The (110) surface of ScHfIrCo [F-43m] (9.0 Å film) was studied in r2SCAN, where its E_vac − EF equals 4.14 eV.

Within HSE06, the (0 1 0) facet of NiV₂Se₄ [C2/m, monoclinic] (d_slab = 6.7 Å) is found to have an E_vac − EF of 5.15 eV.

Within HSE06, a slab cut parallel to the (100) plane of Ba₂Ag (thickness ~12 Å, Cu replacing the outermost Ag atoms) is found to have an E_vac − EF of 2.60 eV.

The (110) surface of Ti3GaO [Cmcm] (11.8 Å film) was studied in r2SCAN, where its E_vac − EF equals 3.57 eV.

The (1 0 0) facet of Ti₃GaN [P4/mbm, tetragonal] (d_slab = 14.1 Å) was studied in r2SCAN, where its E_vac − EF equals 2.65 eV.

The (100) surface of VZnGa2 [I-4m2] (7.3 Å film) was studied in HSE06 (remark: doubtful: the cells may be in different spin or electronic states, so their differences needn't come from the stated change), where its E_vac − EF equals 4.25 eV.

Within PBEsol, the (0 1 0) facet of B₄P₂AsSb [Cm, monoclinic] (d_slab = 5.0 Å) is found to have an E_vac − EF of 5.29 eV.

Within r²SCAN-L, the (100) surface of Y2Ni2Ga [Immm] (8.3 Å film) is found to have an E_vac − EF of 3.47 eV.

Within PBEsol, the (1 1 0) facet of TaSe₄ [P4/mcc, tetragonal] (d_slab = 16.7 Å) is found to have an E_vac − EF of 4.00 eV.

The (10-10) facet of LiYCu₂P₂ [P-3m1, trigonal] (d_slab = 13.6 Å) was studied in r2SCAN, where its E_vac − EF equals 4.54 eV.

Within r²SCAN+D3(BJ), the (0 1 0) facet of CuSbSe [Pnma, orthorhombic] (d_slab = 10.2 Å) is found to have an E_vac − EF of 4.96 eV.

Within HSE06, the (0 0 1) facet of Ag₄Zn₂Ga₅ [C2/m, monoclinic] (d_slab = 12.6 Å) is found to have an E_vac − EF of 4.32 eV.

The (0 0 1) facet of ScPtAl [Pnma, orthorhombic] (d_slab = 7.5 Å) was studied in PBEsol, where its E_vac − EF equals 3.69 eV.

Within HSE06, the (0 0 1) facet of MgNi₄As₂ [P4₂/mnm, tetragonal] (d_slab = 9.1 Å) is found to have an E_vac − EF of 4.79 eV.

Within vdW-DF3-opt2, a slab cut parallel to the (10-10) plane of Y₃PdAl₃Si₂ (thickness: approx. 12 Å, indexing: ordered cell, substitution: La for outermost Y) is found to have an E_vac − EF of 2.60 eV.

Within PBEsol, the (1 1 0) facet of YZrZn₂ [Fm-3m, cubic] (d_slab = 9.6 Å) is found to have an E_vac − EF of 3.76 eV.

The (110) surface of Zr4CoGa [P4/mcc] (9.2 Å film) was studied in HSE06, where its E_vac − EF equals 3.21 eV.

Within r2SCAN, a slab cut parallel to the (111) plane of Pd₆Zn₂B (thickness: approx. 9 Å, indexing: ordered cell, substitution: Ni for outermost Pd) is found to have an E_vac − EF of 4.84 eV.

Within PBEsol, the (0 0 1) facet of epsilon-Au₃In (d_slab = 15.4 Å) is found to have an E_vac − EF of 4.65 eV.

The (1 0 0) facet of Mg₂LaPt₂ [I4/mmm, tetragonal] (d_slab = 8.1 Å) was studied in r²SCAN+SOC, where its E_vac − EF equals 3.48 eV.

Within PBEsol, the (1 0 0) facet of BaAu₂ZnIn [I-4m2, tetragonal] (d_slab = 6.7 Å) is found to have an E_vac − EF of 3.49 eV.

Within HSE06, the (0 0 1) facet of TiAu₂Zn₂ [Cmcm, orthorhombic] (d_slab = 8.6 Å) is found to have an E_vac − EF of 4.43 eV.

Within r2SCAN, the (11-20) facet of BaSrPdGa [R3m, rhombohedral] (d_slab = 4.4 Å) is found to have an E_vac − EF of 2.62 eV.

The (1 0 0) facet of NiAu₂CuSn₂ [Immm, orthorhombic] (d_slab = 7.9 Å) was studied in r2SCAN, where its E_vac − EF equals 4.63 eV.